Computed values

| compound | method | remark | log10 k<sub>fwd</sub> (s⁻¹) at 200 °C | log10 k<sub>fwd</sub> (s⁻¹) at 300 °C | log10 k<sub>fwd</sub> (s⁻¹) at 400 °C | log₁₀(k_−1/s⁻¹), reverse step, per site with θ = 1 for each reacting adsorbate, T = 300 °C |
|---|---|---|---|---|---|---|
| reaction Ta((CH3)3CN)(HN(CH3)2)(N(CH3)2)N* → Ta((CH3)3CN)(N(CH3)2)N* + HN(CH3)2* on N-terminated ε-TaN(10-11) | harmonic transition-state theory on optB88-vdW//rev-vdW-DF2 | the same calculation in rev-vdW-DF2 missed its lab check on barriers | 7.0 | 8.5 | 9.6 | 0.3 |